DFT-HSE06 predicts that C on O's site next to a vacancy of O in monoclinic HfO2 [P21/c] (charge -1, spin 1/2, on the O site with 4 Hf at a mean 2.20 Å and the O site with 3 Hf at a mean 2.08 Å, about C1 symmetry, nucleus: C with 4 Hf at 2.09 to 2.17 Å, part of the defect, 4.36 Å from the atom with the most spin) has a carbon-13 contact hyperfine coupling of 7.31 MHz, a b(¹³C) (where A∥ = a + 2b) of 4.33 MHz, a Voronoi spin population of the atom of 0.058 electrons, an atomic s spin population ρ_s (PAW sphere) of 0.002 electrons and a spin-up minus spin-down p occupation in the atom's PAW sphere of 0.017 electrons.
rev-vdW-DF2 gives CH3N(C)CH3 on the (111) surface of copper (remark: this method missed its lab check) a formation energy E_f with respect to gaseous CH4, NH3 and H2 of 3.64 eV.
ωB97X-D3(BJ) predicts that gaseous ZrCp2Cl⁺ (singlet, cation of: chlorobis(cyclopentadienyl)zirconium) has a shortest Zr–C bond length (central atom to ligand) of 2.443 angstrom, a longest center-to-ligand Zr–C distance of 2.475 angstrom, an interatomic distance d(Zr-Cl) of 2.345 angstrom, a θ(Cl-Zr-Cp) of 113 deg and a Cnt–Zr–Cnt angle (Cnt = cyclopentadienyl centroid) of 134 deg.
DFT-PBEsol gives the band of the Si-N stretch of NH2 bonded to Si (mixed with the motion of the slab's own bonds; 3 modes per cell) at the reacting site before the step N-H* + Hf(NEtMe)4 → N-Hf(NEtMe)3* + HNEtMe on β-Si3N4(0001) with 6.0 NH2 and 6.0 NH per nm² (1.5 nm² cell) (remark: not checked against measurements; rough, from few k-points) an I_IR per cell (in-plane, x + y) of 150 km/mol.
harmonic transition-state theory on r²SCAN+rVV10//rev-vdW-DF2 gives cyclo[C(CHCH3)CCCHCH]* → cyclo[C(CHCH2)CCCHCH]* + H* on the Si-terminated (111) surface of NiSi2 (remark: the same calculation in rev-vdW-DF2 missed its lab check on barriers) a log₁₀ of the forward rate constant k_f (s⁻¹) at 200 °C of 2.3, a log₁₀ of the forward rate constant k_f (s⁻¹) at 300 °C of 4.3, a log₁₀ of the forward rate constant k_f (s⁻¹) at 400 °C of 5.7 and a log10(k_rev/s⁻¹) at 300 °C, per site at unit coverages of 5.1.
HSE06 on r²SCAN+rVV10 geometries predicts that a parallel bilayer of HfS2 on H-MoTe2 in AbA CaB stacking (sites labeled bottom to top, uppercase for anions and lowercase for cations, strained to the same lattice parameter) (remark: not checked against measurements) has a vacuum-aligned VBM at K (upper-side vacuum) of -5.201 eV, a proportion of the valence-band-edge state localised in layer 1 from the bottom of 100 %, a proportion of the valence-band-edge state localised in layer 2 from the bottom of 0.00 %, a conduction band minimum at M relative to the top vacuum level of -5.008 eV, a layer 1 character of the conduction-band minimum (bottom layer = 1) of 0.00 % and a layer 2 character of the conduction-band minimum (bottom layer = 1) of 100 %.
DFT (LDA) gives Pca2₁ HfO2 with 12.5% La on cation sites and 6.25% F on anion sites (cell relaxed to zero stress, single Hf28La4O60F4 SQS, all units switched together through Pbcm, oxygen penetrating the cation planes) (remark: the same calculation in r2SCAN+rVV10 missed its lab check; real films switch at far lower fields) a homogeneous-switching coercive field from the path's steepest slope, forward of 18.5 MV/cm and an intrinsic coercive field from max. dE/dP along the path, backward switching of 16.3 MV/cm.
DFT-r2SCAN gives H_O (one H on an O site) in amorphous In-Ga-Zn oxide with In:Ga:Zn = 1:1:2 (Zn–H–In bridge in charge state +1, Zn–H 1.81 Å, H–In 1.82 Å, min. H···O separation 2.46 Å) (remark: a learned potential made the glass; this method's wavenumbers just missed their lab check) a highest harmonic wavenumber of H of 1531 cm^-1 and a q_Bader(H) of -0.44 e.
PBEsol on HSE06 geometries gives an O vacancy (charge +2; 1.2 Å into the amorphous SiO2 from the interface at the Ga face (0001) of GaN; nearest its centre are Ga at 2.3 Å, O at 2.4 Å and Si at 2.9 Å) in a stack of SiO2 on the polar faces of GaN (remark: atoms' shifts narrowly missed their lab check; one small model of the interface; atoms move off their sites) an initial-state Ga 2p BE with the defect minus that without it, for one atom 2.3 Å from the defect center of 1.90 eV, an initial-state O 1s BE with the defect minus that without it, for one atom 2.4 Å from the defect center of 1.69 eV, an initial-state Si 2p BE with the defect minus that without it, for one atom 2.9 Å from the defect center of 1.86 eV, an initial-state N 1s BE with the defect minus that without it, for one atom 3.0 Å from the defect center of 1.05 eV, an initial-state O 1s BE with the defect minus that without it, for one atom 3.0 Å from the defect center of 1.61 eV and an initial-state O 1s BE with the defect minus that without it, for one atom 3.1 Å from the defect center of 0.68 eV.
optB88-vdW//rev-vdW-DF2 gives CH3CH2O on Br/Mo(110) at an Br precoverage of 5.3 atoms/nm² (simulation cell of 1.12 nm² in the surface plane) (remark: the same calculation in rev-vdW-DF2 missed its lab check on clean surfaces; the layer rearranges into a higher form than its reference, and a lower one may exist) a formation energy E_f with respect to gaseous CH4, H2O and H2 of 0.18 eV and a ΔΔE_ads vs. clean surface (positive = weaker binding) of 0.44 eV.
r²SCAN with HSE06 band edges gives Cr on Ga's site in GaAl7N8 [Cm] (an ordered alloy) (remark: such peaks were too low in GaN; this method missed its lab check on levels) a photoluminescence peak energy for radiative recombination of a valence-band hole with the defect in charge state 0 of 2.07 eV.
r²SCAN+rVV10 gives a free-standing (011) slab of polar orthorhombic (Pca21) Hf0.5Zr0.5O2 with 8 cation layers (c as the polar axis, Hf layers alternating with Zr layers, each surface carrying 3 adsorbed HF per 37 Å²) (remark: not checked against measurements; sensitive to the arrangement of H; the k-mesh can miss a band edge) an ionization energy at the positive polar face of 6.21 eV, an ionisation potential at the negatively polarised face of 7.79 eV, an electron affinity E_vac − E_C on the side with positive bound polarization charge of 2.85 eV, a χ (P⁻ surface) of 4.44 eV and a calculated E_gap (counting any surface states) of 3.4 eV.
r²SCAN-D4//ωB97X-D3(BJ) predicts that the gas-phase dissociative ionization e⁻ + AlFBr2 → AlFBr + Br⁺ + 2 e⁻ (remark: not checked against measurements) has a 0 K thermochemical threshold energy of 15.99 eV.
HSE06 on r²SCAN geometries predicts that an In atom (neighbours O at 2.05, 2.10, 2.14, 2.14 and 2.29 Å; nearest metal Ga at 2.95 Å; 4.74 Å from the defect) at an O vacancy (charge +1; the missing O was bonded to 1 In, 1 Ga and 2 Zn; nearest metals Ga at 1.7 Å, Zn at 2.1 Å, Zn at 2.2 Å, In at 2.4 Å and Zn at 3.5 Å) in amorphous In-Ga-Zn oxide (In:Ga:Zn = 4:2:3) (remark: a learned potential made the glass; this form is never the stable one in HSE06) has a s contribution to the local spin moment in the PAW sphere of 0.004 electrons, an on-site p spin magnetisation within the PAW radius of 0.002 electrons and an atomic d spin population ρ_d within the PAW radius of 0.000 electrons.
DFT-PBEsol predicts that diffusion of the Al vacancy along the coincidence interface of RuAl(110) with Si-terminated 3C-SiC(111) (13:20 supercell match, relative rotation 16.1°, with the strain (0.8% and -1.3%) applied to SiC) (remark: the same calculation in r2SCAN missed its lab check; an idealized interface; not relaxed in its magnetic state) has an energy change on moving the defect from bulk RuAl to the boundary (negative if energetically favourable) of -1.48 eV.
r²SCAN-D4/SMD//B3LYP-D4 gives the aqueous cleavage of the Si-C bond of Si(OH)3-CH2SiH3 (a cluster model of SiC or SiCO) by H3PO4 (3 further explicit waters, etchant at 1 mol/L, dissociative path) (remark: this method missed its lab check; the change with temperature is unreliable) a log10 of the reaction rate per bond in 1/s from the Eyring equation at 80 °C with 1 M etchant of -7.7 and a log10 of the reaction rate per bond in 1/s from the Eyring equation at 160 °C with 1 M etchant of -5.8.
LAK on r²SCAN geometries gives an H atom (neighbours Ga at 1.55 Å (which has 3 O); nearest O at 2.60 and 2.66 Å) at an O vacancy holding one H (charge -1; as H on metal; the missing O was bonded to 1 Ga and 2 Zn; nearest metals Ga at 1.6 Å, Zn at 2.4 Å, Zn at 2.8 Å, Zn at 3.3 Å and Ga at 3.3 Å) in a-InGaZnO4 (low density, 5.53 g/cc) (remark: such values missed their lab check, which had only other elements; a learned potential made the glass; metals trap two of the electrons, and in HSE06 such forms are almost never as stable as charge +1) a nuclear quadrupole coupling constant C_Q of ²H of 0.081 MHz and an asymmetry parameter of the nuclear quadrupole interaction of 0.09.
ωB97X-D3(BJ) gives the gas-phase conversion of RhF6 to Rh(NH2NH)F5 via protonolysis by N2H4 with release of HF (remark: a species has a lower, rearranged form; a species is a high-lying quartet, not what would really form) a length of the newly formed Rh–N bond in the first product of 2.03 angstrom, a first-product Mayer bond order for the newly created Rh–N bond of 0.61 and a charge on Rh in the first product from Hirshfeld population analysis of 0.87 e.
r²SCAN-D4//ωB97X-D3(BJ) predicts that the gas-phase reaction e + IrCl2Br → IrClBr + Cl⁺ + 2e (remark: not checked against measurements) has a 0 K thermochemical threshold energy of 15.81 eV.
LAK on r²SCAN geometries predicts that an O atom (neighbours Ga at 1.89 Å (which has 3 O), Ga at 1.91 Å (4 O), Zn at 2.07 Å (4 O), In at 2.48 Å (6 O); 3.22 Å from the defect) at an O vacancy (charge +1; the missing O was bonded to 2 Ga and 1 Zn; nearest metals Ga at 1.7 Å, Zn at 2.9 Å, Ga at 3.0 Å, Ga at 3.1 Å and Ga at 3.3 Å) in amorphous oxide with a metal composition of In:Ga:Zn = 1:3:2 (remark: not checked against measurements; a learned potential made the glass; this form is never the stable one in HSE06) has a contact hyperfine parameter for O-17 of -53.0 MHz, a smallest-magnitude ¹⁷O A-tensor principal component of -43.4 MHz, a principal ¹⁷O HFCC (middle in magnitude) of -43.8 MHz and a ¹⁷O HFC tensor principal value of greatest magnitude of -71.9 MHz.
r²SCAN+rVV10 gives monoclinic (P21/c) HfO2 with Ti on 6.25% of the cation sites (clamped to the polar phase's (111) plane at +2% biaxial strain, in its own lowest orientation, one quasi-random Hf30Ti2O64 cell) (remark: not checked against measurements) an average low-frequency dielectric constant at constant strain of 19.7, a static κ normal to the film at fixed strain, with the long axis about 55° and the 2-fold axis about 55° off the film normal and the normal in the obtuse angle of 20.8, a mean electronic dielectric constant of 4.85, a lowest principal static κ at fixed strain of 15.9, a middle eigenvalue of the static dielectric tensor at fixed strain of 21.2 and a largest eigenvalue of the static dielectric tensor at fixed strain of 22.1.
RPBE//rev-vdW-DF2 predicts that the reaction Ta(HCl)NCl2* → TaNCl2* + HCl* on N-terminated ε-TaN(10-11) (remark: freeing the products takes more than this barrier; no saddle was found on the path; a reactant or product has no intact minimum) has an energy barrier of the proposed pathway from the adsorbed reactant of 0.01 eV.
transition-state theory on optB88-vdW//r²SCAN+rVV10 predicts that benzotriazole adsorbed on model SiOCH: methylated a-SiO2, 2.8 Si-CH3 nm⁻², 1.4 OH nm⁻² (lateral cell area: 1.45 nm²) (remark: not checked against measurements; one patch of a glass that a learned potential made; the slab may have a lower form) has an E_a(molecular desorption, 250 °C) in the Arrhenius rate law of 0.95 eV, a log10 k_des (k_des in s⁻¹) for desorption of the intact molecule at 150 °C of 6.3, a log10 k_des (k_des in s⁻¹) for desorption of the intact molecule at 250 °C of 8.5, a log10 k_des (k_des in s⁻¹) for desorption of the intact molecule at 350 °C of 10.0 and a log10 k_des (k_des in s⁻¹) for desorption of the intact molecule at 450 °C of 11.0.
TASK on r²SCAN geometries gives ZnO (P63mc) with Nb on 2.08% of the Zn sites (8.8×10²⁰ cm⁻³) (periodic array of neutral dopants, at the undoped r2SCAN lattice, site symmetry m, no spin-orbit coupling) (remark: not checked against measurements; another form is close in energy, and other methods may prefer it; dopant states pin the Fermi level, so the carrier count is an estimate) a ΔE_V on doping (host-core aligned) of -0.022 eV, a Bloch character retained by the valence band edge of 88 %, a projection of the VBM state onto Nb of 0.1 %, a minority-minus-majority spin splitting of the valence band maximum (VBM) of 0.002 eV, a doping-induced conduction band edge shift (aligned at the host cores) of -0.063 eV and a conduction-band-edge spectral weight after doping of 98 %.